First-principles data

With binary-encounter-Bethe (BEB) theory on Hartree-Fock orbitals with an ωB97M-V threshold, we obtain for gaseous Et2S (name: diethyl sulfide) (remark: not checked against measurements) a total electron ionization cross section at 10 eV of 0.385 Å², a total electron ionization cross section at 12 eV of 0.931 Å², a total electron ionization cross section at 15 eV of 2.24 Å², a total electron ionization cross section at 20 eV of 5.48 Å², a total electron ionization cross section at 30 eV of 10.2 Å² and a total electron ionization cross section at 50 eV of 14.1 Å².
With r²SCAN, we obtain for Al substituting for Sc at the (111) superlattice intrinsic stacking fault (SISF) in scandium trialuminide [Pm-3m] (displacement vector 1/3[-1-12]) (remark: not checked against measurements) a segregation energy at the site closest to the fault plane (negative = bound) of -0.398 eV and a change in fault energy per 1% of sites, estimated for a dilute random solid solution of -7.2 mJ/m².
With harmonic transition-state theory on rev-vdW-DF2, we obtain for the reaction WI4* → WI3* + I* on Si-terminated tetragonal WSi2(112) (remark: this method missed its lab check on barriers; the surface itself rearranges) a log10 k_fwd (s⁻¹) at 200 °C of 11.6, a log10 k_fwd (s⁻¹) at 300 °C of 11.7, a log10 k_fwd (s⁻¹) at 400 °C of 11.8 and a log10(k_rev/s⁻¹) at 300 °C, per site at unit coverages of -4.0.
With rev-vdW-DF2, we obtain for the reaction SiF4* → SiF3* + F* on Si-terminated tetragonal MoSi2(112) precovered with 7.3 Si per nm² (1.24 nm² cell) (remark: this method missed its lab check on clean surfaces' barriers; the search may have missed a lower arrangement of the layer) an energy barrier for the surface reaction from the adsorbed initial state of 0.61 eV, an ETS − E(gas-phase reactant) of 0.34 eV and a difference in gas-referenced transition-state energy between the covered and clean surfaces (covered − clean) of -0.27 eV.